Q: What does r2SCAN give for KHClI (Pm, No. 6) (at a pressure of 4 GPa) (remark: without LO-TO splitting)?
A: The highest-frequency Γ mode without LO–TO splitting is 1122 1/cm.

Q: What does PBEsol give for Sn₆S₂Se₃Te (C2/m, No. 12) (remark: without LO-TO splitting)?
A: The highest-frequency Γ mode without LO–TO splitting is 173 1/cm.

Task: estimate the BEEF-vdW result for NbPt₃ (P4/mmm, No. 123) (remark: without LO-TO splitting).
Answer: highest-frequency Γ mode without LO–TO splitting 218 1/cm

Q: What does PBEsol give for 2H-YCuO₂ (P6₃/mmc, No. 194) (+0.8% uniaxial deformation along [0001]) (remark: without LO-TO splitting)?
A: The highest-frequency Γ mode without LO–TO splitting is 719 1/cm.

Q: What does r2SCAN give for CsRb3I8 (Cm) (remark: without LO-TO splitting)?
A: The highest-frequency Γ mode without LO–TO splitting is 150 1/cm.

Q: What does PET-OMat-S+D3(BJ) (machine-learned potential) give for K₂CdSiSe₄ (I4̄, No. 82) (remark: without LO-TO splitting)?
A: The highest-frequency Γ mode without LO–TO splitting is 405 1/cm.

Task: estimate the HSE12s result for SrAgIn (Imm2, No. 44) ((001)-plane biaxial strain: -2.25%) (remark: without LO-TO splitting).
Answer: highest-frequency Γ mode without LO–TO splitting 139 1/cm

Task: estimate the PBEsol result for Zr₃NbPd₂ (P4/mmm, No. 123) (remark: without LO-TO splitting).
Answer: highest-frequency Γ mode without LO–TO splitting 213 1/cm

Q: What does PBEsol give for MgPb₂Sn₂S₅ (Imm2, No. 44) (remark: without LO-TO splitting)?
A: The highest-frequency Γ mode without LO–TO splitting is 259 1/cm.

Task: estimate the r2SCAN result for Mo8Al3B (P422) (remark: without LO-TO splitting).
Answer: highest-frequency Γ mode without LO–TO splitting 554 1/cm

Task: estimate the PET-OMat-S (machine-learned potential) result for Ti₂RuSi₂ (P4/mbm, No. 127) (remark: without LO-TO splitting).
Answer: highest-frequency Γ mode without LO–TO splitting 461 1/cm

Q: What does r2SCAN give for HfMoGe (Pnma, No. 62) ((010)-plane biaxial strain: -0.5%) (remark: without LO-TO splitting)?
A: The highest-frequency Γ mode without LO–TO splitting is 312 1/cm.